formula, system, theory, remark, "dTS(C-Si), breaking bond [Å]", "rigid-slab imaginary frequency at the first-order saddle point, given as a positive number [cm-1]", q_Bader(ads) at the TS [e], zero-point vibrational energy correction to the forward reaction barrier [eV]
scission of surface-bound SiH(CH3)3 into surface-bound SiH(CH3)2 and CH3 on Mo(110) predosed with Cl to 8.0 atoms/nm², A = 1.12 nm², rev-vdW-DF2, "the barrier may be too high, as the path starts above the reactants' lowest state; the layer rearranges into a higher form than its reference, and a lower one may exist", 2.52, 168, -0.38, -0.01
SiH3CH3(ads) → CH3(ads) + SiH3(ads) on Si-terminated MoSi2(112) (tetragonal phase) precovered with 5.6×10¹⁴ I atoms/cm², A = 1.24 nm², rev-vdW-DF2, "the barrier may be far too high, as the path may not begin at the reactant's lowest pose; the surface itself rearranges; the layer rearranges into a higher form than its reference, and a lower one may exist; the search may have missed a lower arrangement of the layer", 2.26, 338, -0.17, -0.05
SiHCH3* → CH3* + SiH* on Si/Ti-terminated Ti5Si3(0001), -, rev-vdW-DF2, "the program warned about an electronic state; the barrier may be too low, as DFT didn't follow the whole path", 3.60, 15, -1.12, -0.09